Calculated properties

ordered Mg₀.₅Cd₀.₅S (space group P4̄m2); r²SCAN; piezoelectric stress coefficient e33 maximized over crystal orientation 0.35 C/m²; maximum longitudinal piezoelectric coefficient d33* 6.1 pC/N; maximum shear piezoelectric response d_shear 11.2 pC/N; magnitude of dh 0.0 pC/N; max. longitudinal piezo voltage constant g 88.2 mV m/N; largest electromechanical coupling k_t² 1.8 %
BaSrCa₂Sb₂O (space group I4mm); r²SCAN+rVV10 and r²SCAN; piezoelectric stress coefficient e33 maximized over crystal orientation 0.94 C/m²; maximum longitudinal piezoelectric coefficient d33* 15.3 pC/N; maximum shear piezoelectric response d_shear 15.7 pC/N; magnitude of dh 7.4 pC/N; max. longitudinal piezo voltage constant g 94.5 mV m/N; largest electromechanical coupling k_t² 7.6 %
Cu₂ZnGeTe₂S₂ (space group C2); r²SCAN; piezoelectric stress coefficient e33 maximized over crystal orientation 0.13 C/m²; maximum longitudinal piezoelectric coefficient d33* 1.6 pC/N; maximum shear piezoelectric response d_shear 3.6 pC/N; magnitude of dh 0.5 pC/N; max. longitudinal piezo voltage constant g 12.9 mV m/N; largest electromechanical coupling k_t² 0.1 %
K₂Be₂Si₆O₁₅ (space group Cmc2₁); r²SCAN; piezoelectric stress coefficient e33 maximized over crystal orientation 0.18 C/m²; maximum longitudinal piezoelectric coefficient d33* 2.5 pC/N; maximum shear piezoelectric response d_shear 5.8 pC/N; magnitude of dh 0.3 pC/N; max. longitudinal piezo voltage constant g 50.5 mV m/N; largest electromechanical coupling k_t² 0.5 %
Ni₂PdTiO₆ (space group R3); r²SCAN+U and HSE06; piezoelectric stress coefficient e33 maximized over crystal orientation 1.54 C/m²; maximum longitudinal piezoelectric coefficient d33* 6.5 pC/N; maximum shear piezoelectric response d_shear 12.6 pC/N; magnitude of dh 3.3 pC/N; max. longitudinal piezo voltage constant g 29.2 mV m/N; largest electromechanical coupling k_t² 3.1 %
PdVO₄ (space group I4₁md); r²SCAN+U and HSE06; piezoelectric stress coefficient e33 maximized over crystal orientation 0.48 C/m²; maximum longitudinal piezoelectric coefficient d33* 2.2 pC/N; maximum shear piezoelectric response d_shear 2.7 pC/N; magnitude of dh 0.8 pC/N; max. longitudinal piezo voltage constant g 13.2 mV m/N; largest electromechanical coupling k_t² 0.3 %
Ba₂Ca₂BiSbS (space group I4mm); r²SCAN+rVV10 and r²SCAN; piezoelectric stress coefficient e33 maximized over crystal orientation 0.06 C/m²; maximum longitudinal piezoelectric coefficient d33* 0.8 pC/N; maximum shear piezoelectric response d_shear 0.6 pC/N; magnitude of dh 0.6 pC/N; max. longitudinal piezo voltage constant g 5.4 mV m/N; largest electromechanical coupling k_t² 0.0 %
Sr₄Ru₂O₉ (space group P321); r²SCAN and HSE06; piezoelectric stress coefficient e33 maximized over crystal orientation 0.03 C/m²; maximum longitudinal piezoelectric coefficient d33* 0.3 pC/N; maximum shear piezoelectric response d_shear 1.0 pC/N; magnitude of dh 0.0 pC/N; max. longitudinal piezo voltage constant g 2.4 mV m/N; largest electromechanical coupling k_t² 0.0 %
ordered In₀.₂₅Al₀.₇₅P (space group P4̄3m); r²SCAN; piezoelectric stress coefficient e33 maximized over crystal orientation 0.02 C/m²; maximum longitudinal piezoelectric coefficient d33* 0.1 pC/N; maximum shear piezoelectric response d_shear 0.2 pC/N; magnitude of dh 0.0 pC/N; max. longitudinal piezo voltage constant g 1.5 mV m/N; largest electromechanical coupling k_t² 0.0 %
high-pressure orthorhombic iron tetraphosphide; r²SCAN; piezoelectric stress coefficient e33 maximized over crystal orientation 0.12 C/m²; maximum longitudinal piezoelectric coefficient d33* 0.7 pC/N; maximum shear piezoelectric response d_shear 2.9 pC/N; magnitude of dh 0.0 pC/N; max. longitudinal piezo voltage constant g 3.6 mV m/N; largest electromechanical coupling k_t² 0.0 %
CaSbF₅ (space group Cc); r²SCAN; piezoelectric stress coefficient e33 maximized over crystal orientation 0.37 C/m²; magnitude of dh 16.9 pC/N; largest electromechanical coupling k_t² 12.3 %; thin-film piezo coefficient e31f (max.) 0.52 C/m²; largest piezoelectric energy harvesting (PEH) figure of merit 3.0 GPa
GeP₂Se₆ (space group R3); r²SCAN+rVV10 and r²SCAN; piezoelectric stress coefficient e33 maximized over crystal orientation 0.19 C/m²; maximum longitudinal piezoelectric coefficient d33* 5.6 pC/N; maximum shear piezoelectric response d_shear 11.7 pC/N; magnitude of dh 0.9 pC/N; max. longitudinal piezo voltage constant g 42.6 mV m/N; largest electromechanical coupling k_t² 0.3 %
Sr3Ga3Ge2TaO14 (space group P321); r²SCAN; piezoelectric stress coefficient e33 maximized over crystal orientation 0.36 C/m²; maximum longitudinal piezoelectric coefficient d33* 4.4 pC/N; maximum shear piezoelectric response d_shear 8.8 pC/N; magnitude of dh 0.0 pC/N; max. longitudinal piezo voltage constant g 41.8 mV m/N; largest electromechanical coupling k_t² 0.8 %
NaSnP (space group P6₃mc); r²SCAN+rVV10 and r²SCAN; piezoelectric stress coefficient e33 maximized over crystal orientation 0.34 C/m²; maximum longitudinal piezoelectric coefficient d33* 7.7 pC/N; maximum shear piezoelectric response d_shear 16.9 pC/N; magnitude of dh 5.9 pC/N; max. longitudinal piezo voltage constant g 64.5 mV m/N; largest electromechanical coupling k_t² 1.7 %
LaPdSbO₆ (space group P312); r²SCAN; piezoelectric stress coefficient e33 maximized over crystal orientation 0.42 C/m²; maximum longitudinal piezoelectric coefficient d33* 4.4 pC/N; maximum shear piezoelectric response d_shear 9.3 pC/N; magnitude of dh 0.0 pC/N; max. longitudinal piezo voltage constant g 31.3 mV m/N; largest electromechanical coupling k_t² 0.5 %
La₄Cu₄O₄Se₃S (space group P4mm); r²SCAN; piezoelectric stress coefficient e33 maximized over crystal orientation 0.10 C/m²; maximum longitudinal piezoelectric coefficient d33* 1.1 pC/N; maximum shear piezoelectric response d_shear 2.4 pC/N; magnitude of dh 0.7 pC/N; max. longitudinal piezo voltage constant g 6.6 mV m/N; largest electromechanical coupling k_t² 0.0 %
Co₃CrSe₄ (space group P4̄3m); r²SCAN+U and HSE06; piezoelectric stress coefficient e33 maximized over crystal orientation 1.00 C/m²; maximum longitudinal piezoelectric coefficient d33* 22.0 pC/N; maximum shear piezoelectric response d_shear 33.9 pC/N; magnitude of dh 16.2 pC/N; max. longitudinal piezo voltage constant g 122 mV m/N; largest electromechanical coupling k_t² 10.9 %
V₃W(PO₄)₆ (space group P1); r²SCAN+U and HSE06; piezoelectric stress coefficient e33 maximized over crystal orientation 0.45 C/m²; maximum longitudinal piezoelectric coefficient d33* 3.6 pC/N; maximum shear piezoelectric response d_shear 7.3 pC/N; magnitude of dh 3.5 pC/N; max. longitudinal piezo voltage constant g 27.2 mV m/N; largest electromechanical coupling k_t² 1.1 %
ordered Mg₀.₂₅Hg₀.₇₅Te (space group P4̄3m); r²SCAN+rVV10 and r²SCAN; piezoelectric stress coefficient e33 maximized over crystal orientation 0.12 C/m²; maximum longitudinal piezoelectric coefficient d33* 3.1 pC/N; maximum shear piezoelectric response d_shear 5.4 pC/N; magnitude of dh 0.0 pC/N; max. longitudinal piezo voltage constant g 19.5 mV m/N; largest electromechanical coupling k_t² 0.1 %
MnGa₂TeS₃ (space group P1); r²SCAN and HSE06; piezoelectric stress coefficient e33 maximized over crystal orientation 0.21 C/m²; maximum longitudinal piezoelectric coefficient d33* 4.0 pC/N; maximum shear piezoelectric response d_shear 8.4 pC/N; magnitude of dh 1.0 pC/N; max. longitudinal piezo voltage constant g 48.0 mV m/N; largest electromechanical coupling k_t² 0.6 %
HfNiGe (space group F4̄3m); r²SCAN; piezoelectric stress coefficient e33 maximized over crystal orientation 0.61 C/m²; maximum longitudinal piezoelectric coefficient d33* 3.2 pC/N; maximum shear piezoelectric response d_shear 5.5 pC/N; magnitude of dh 0.0 pC/N; max. longitudinal piezo voltage constant g 16.0 mV m/N; largest electromechanical coupling k_t² 0.7 %
silver metaborate (space group Cc); r²SCAN; piezoelectric stress coefficient e33 maximized over crystal orientation 0.32 C/m²; largest electromechanical coupling k_t² 1.0 %; thin-film piezo coefficient e31f (max.) 0.34 C/m²; largest piezoelectric energy harvesting (PEH) figure of merit 2.2 GPa
PtSnO₄ (space group I4₁md); r²SCAN; piezoelectric stress coefficient e33 maximized over crystal orientation 0.12 C/m²; maximum longitudinal piezoelectric coefficient d33* 0.5 pC/N; maximum shear piezoelectric response d_shear 0.6 pC/N; magnitude of dh 0.2 pC/N; max. longitudinal piezo voltage constant g 5.1 mV m/N; largest electromechanical coupling k_t² 0.0 %
CuZn₂AlTe₄ (space group I4̄2m); r²SCAN+rVV10 and r²SCAN; piezoelectric stress coefficient e33 maximized over crystal orientation 0.04 C/m²; maximum longitudinal piezoelectric coefficient d33* 0.5 pC/N; maximum shear piezoelectric response d_shear 1.0 pC/N; magnitude of dh 0.0 pC/N; max. longitudinal piezo voltage constant g 5.9 mV m/N; largest electromechanical coupling k_t² 0.0 %